Simulation summary

Q: What does DFT (PBEsol) give for Ta8In in I4/mmm, No. 139 (remark: without LO-TO splitting)?
A: The highest-frequency Γ mode without LO–TO splitting is 186 cm^-1.

Q: What does DFT (PBEsol) give for full-Heusler TaFe2Al ((110) in-plane biaxial strain of +0.8%) (remark: without LO-TO splitting)?
A: The highest-frequency Γ mode without LO–TO splitting is 347 cm^-1.

Task: estimate the PET-OMAD-S (machine-learned potential) result for PbHg4SeTe4 in R3m, No. 160 (remark: without LO-TO splitting).
Answer: highest-frequency Γ mode without LO–TO splitting 141 cm^-1

Task: estimate the optB88-vdW result for tantalum diselenide (TaSe2) in R-3m, No. 166 (remark: without LO-TO splitting).
Answer: highest-frequency Γ mode without LO–TO splitting 256 cm^-1

Task: estimate the PET-OMat-S (machine-learned potential) result for CrRu2Ga in Fm-3m, No. 225 (remark: without LO-TO splitting).
Answer: highest-frequency Γ mode without LO–TO splitting 224 cm^-1

Task: estimate the r2SCAN+D4 result for Ba2SeS2 in C2/m, No. 12 (remark: without LO-TO splitting).
Answer: highest-frequency Γ mode without LO–TO splitting 247 cm^-1

Q: What does MACE-MPA-0 (machine-learned potential) give for ZrAgAl in I4mm (remark: without LO-TO splitting)?
A: The highest-frequency Γ mode without LO–TO splitting is 253 cm^-1.

Q: What does HSE06+D3(BJ) give for NiSe2 in P-3m1 (remark: without LO-TO splitting)?
A: The highest-frequency Γ mode without LO–TO splitting is 301 cm^-1.

Task: estimate the DFT (PBEsol) result for TiTa2W3 in P2/m, No. 10 (remark: without LO-TO splitting).
Answer: highest-frequency Γ mode without LO–TO splitting 250 cm^-1

Task: estimate the r2SCAN meta-GGA result for GeSi7 in Cm, No. 8 ((001) in-plane biaxial strain of -2.4%) (remark: without LO-TO splitting).
Answer: highest-frequency Γ mode without LO–TO splitting 532 cm^-1

Task: estimate the PET-MAD-S 1.6 (machine-learned potential) result for ZrIrCuIn in F-43m, No. 216 (remark: without LO-TO splitting).
Answer: highest-frequency Γ mode without LO–TO splitting 184 cm^-1

Task: estimate the HSE06 hybrid DFT result for half-Heusler MgCuSb (using the MgRhSb cell parameters) (remark: without LO-TO splitting).
Answer: highest-frequency Γ mode without LO–TO splitting 211 cm^-1

Task: estimate the DFT (PBEsol) result for Ag2ScF5 in Immm, No. 71 (under 6 GPa) (remark: without LO-TO splitting).
Answer: highest-frequency Γ mode without LO–TO splitting 551 cm^-1

Task: estimate the rVV10 result for laughing gas (N2O) in Pnma, No. 62 (under 2 GPa) (remark: without LO-TO splitting).
Answer: highest-frequency Γ mode without LO–TO splitting 2241 cm^-1

Q: What does PET-OMAD-S (machine-learned potential) give for B5N3PAs in Imm2, No. 44 (sheared by +0.75% between the [001] and [100] axes) (remark: without LO-TO splitting)?
A: The highest-frequency Γ mode without LO–TO splitting is 1008 cm^-1.

Q: What does DFT (PBEsol) give for Mg2Zn3S5 in R3m (+2.25% shear strain between [1-100] and [11-20]) (remark: without LO-TO splitting)?
A: The highest-frequency Γ mode without LO–TO splitting is 393 cm^-1.